{"formula": "IrPd5Ni6", "sg": "Pmm2", "xc": "r2SCAN", "magnetic moment [μB per atom]": 0.59}
{"formula": "Cr2VAl2N5", "sg": "R3m", "xc": "r2SCAN", "remark": "doubtful", "magnetic moment [μB per atom]": 0.40}
{"formula": "MgLa2FeO6", "sg": "C2/m", "xc": "PBEsol+SOC", "magnetic moment [μB per atom]": 0.20}
{"formula": "terbium oxide selenide", "sg": "I4/mmm", "xc": "LDA", "magnetic moment [μB per atom]": 2.40}
{"formula": "Ag4CuCo3", "sg": "P3m1", "xc": "MS-B86bl", "magnetic moment [μB per atom]": 0.71}
{"formula": "Ni2MoZrGe4", "sg": "P4mm", "xc": "r2SCAN", "magnetic moment [μB per atom]": 0.11}
{"formula": "Zn3FeRbF9", "sg": "P-6c2", "xc": "PBE+U", "magnetic moment [μB per atom]": 0.29}
{"formula": "C14H12CoN2O10", "sg": "P-1", "case": "at 4 GPa", "xc": "PBEsol+SOC", "magnetic moment [μB per atom]": 0.02}
{"formula": "Ru6Co", "sg": "R-3m", "xc": "vdW-DF2", "magnetic moment [μB per atom]": 0.12}
{"formula": "V2MnS2Se2", "sg": "C2/m", "case": "uud spin arrangement", "xc": "PBEsol", "magnetic moment [μB per atom]": 0.09}
{"formula": "Pt7Ni2", "sg": "P-31m", "case": "spins alternating (0001) planes", "xc": "PBEsol", "magnetic moment [μB per atom]": 0.00}
{"formula": "AlAgPtRu", "sg": "F-43m", "xc": "LDA", "magnetic moment [μB per atom]": 0.06}
{"formula": "KTlMnSnI6", "sg": "R3", "xc": "TASK", "magnetic moment [μB per atom]": 0.50}
{"formula": "KIrF6", "sg": "R-3m", "xc": "PBEsol+SOC", "magnetic moment [μB per atom]": 0.12}
{"formula": "FeBi2F8", "sg": "C2/m", "case": "+0.5% biaxial strain in the (001) plane", "xc": "PBEsol", "magnetic moment [μB per atom]": 0.36}
{"formula": "FeMg6Ge2", "sg": "P-62m", "case": "-3% biaxial strain in the (11-20) plane", "xc": "PBEsol", "magnetic moment [μB per atom]": 0.16}
{"formula": "Rh13Cr3", "sg": "Amm2", "xc": "mBEEF", "magnetic moment [μB per atom]": 0.31}
{"formula": "Hf2NiFeO6", "sg": "R3", "xc": "r2SCAN", "magnetic moment [μB per atom]": 0.60}
{"formula": "NiIrFeNb", "sg": "Pmmm", "case": "under biaxial strain of -1.5% in the (001) plane", "xc": "PBEsol", "magnetic moment [μB per atom]": 0.37}
{"formula": "Na2MnSiSe4", "sg": "P-4", "xc": "r²SCANh", "magnetic moment [μB per atom]": 0.00}
{"formula": "Bi3CoMn", "sg": "Cmmm", "xc": "optPBE-vdW", "magnetic moment [μB per atom]": 0.78}
{"formula": "CoMo", "sg": "R-3m", "xc": "r2SCAN", "remark": "not the ground state", "magnetic moment [μB per atom]": 0.81}
{"formula": "FeCl2F6", "sg": "R-3", "case": "at 6 GPa", "xc": "MN12-SX", "magnetic moment [μB per atom]": 0.22}
{"formula": "Cu13Co2", "sg": "C2/m", "xc": "HSE06", "magnetic moment [μB per atom]": 0.26}
{"formula": "Mn4HgO5", "sg": "I4/m", "case": "spins alternating (001) planes", "xc": "PBEsol+SOC", "magnetic moment [μB per atom]": 0.00}
{"formula": "AlCoMn", "sg": "I4mm", "xc": "PBEsol+SOC", "magnetic moment [μB per atom]": 0.97}
{"formula": "ZnCu2Mn", "sg": "P4/mmm", "xc": "BEEF-vdW", "magnetic moment [μB per atom]": 0.00}
{"formula": "Au5PtMnFe", "sg": "Pmm2", "xc": "rev-vdW-DF2", "magnetic moment [μB per atom]": 0.90}
{"formula": "Mn2CSb", "sg": "P63/mmc", "xc": "r2SCAN", "magnetic moment [μB per atom]": 1.30}
{"formula": "Al8Fe4Ti", "sg": "I4/mmm", "case": "pressurized to 5 GPa", "xc": "WC", "magnetic moment [μB per atom]": 0.35}
{"formula": "Mn3CdSe2Te2", "sg": "R3m", "case": "pressurized to 2 GPa", "xc": "r2SCAN", "remark": "not the ground state", "magnetic moment [μB per atom]": 1.88}
{"formula": "ZrV2S4Te2", "sg": "P-3m1", "case": "constrained to the Hf2ZrS4Te2 lattice", "xc": "r²SCAN+rVV10", "magnetic moment [μB per atom]": 0.27}